Calculated properties

## BaHgAsH (P4/nmm, No. 129)
PET-MAD-S 1.6 (machine-learned potential) results
volume: 23.2 Å³ per atom